Simulation summary

crystal, space group, functional, remark, result
cesium magnesium aluminum fluoride CsMgAlF6, Imma, "an optimally tuned hybrid (PBE-based, with a spin-orbit correction)", -, calculated band gap indirectness (E_dir − E_g) from the optimally tuned hybrid 0.10 eV
SiTe, Cmc21, "an optimally tuned hybrid (PBE-based, with a spin-orbit correction)", -, calculated band gap indirectness (E_dir − E_g) from the optimally tuned hybrid 0.14 eV
I-Cu2MoS4, -, "an optimally tuned hybrid (PBE-based, with a spin-orbit correction)", -, calculated band gap indirectness (E_dir − E_g) from the optimally tuned hybrid 0.36 eV
AgSbS16F6, C2/c, "an optimally tuned hybrid (PBE-based, with a spin-orbit correction)", -, calculated band gap indirectness (E_dir − E_g) from the optimally tuned hybrid 0.04 eV
ordered ZnTe0.5Se0.5, P-4m2, "an optimally tuned hybrid (PBE-based, with a spin-orbit correction)", -, calculated band gap indirectness (E_dir − E_g) from the optimally tuned hybrid 0.00 eV
RbLa2CuS4, Cmcm, "an optimally tuned hybrid (PBE-based, with a spin-orbit correction)", -, calculated band gap indirectness (E_dir − E_g) from the optimally tuned hybrid 0.04 eV
Ga2Ge2O7, P21/c, "an optimally tuned hybrid (PBE-based, with a spin-orbit correction)", -, calculated band gap indirectness (E_dir − E_g) from the optimally tuned hybrid 0.00 eV
Nd3AgGeSe7, P63, an optimally tuned hybrid (PBE-based), 4f levels left out, calculated band gap indirectness (E_dir − E_g) from the optimally tuned hybrid 0.02 eV; tuned short-range Fock exchange fraction α 29.6 %; Wannier function spread (tuning orbital) 2.90 Å²
CsH2PO3, P21/c, "an optimally tuned hybrid (PBE-based, with a spin-orbit correction)", -, calculated band gap indirectness (E_dir − E_g) from the optimally tuned hybrid 0.00 eV
AgCd2BS4, Pmn21, "an optimally tuned hybrid (PBE-based, with a spin-orbit correction)", -, calculated band gap indirectness (E_dir − E_g) from the optimally tuned hybrid 0.00 eV
MgCdGe2As4, I-4, "an optimally tuned hybrid (PBE-based, with a spin-orbit correction)", -, calculated band gap indirectness (E_dir − E_g) from the optimally tuned hybrid 0.00 eV
Cu2MgSiTeSe3, Cm, "an optimally tuned hybrid (PBE-based, with a spin-orbit correction)", -, calculated band gap indirectness (E_dir − E_g) from the optimally tuned hybrid 0.00 eV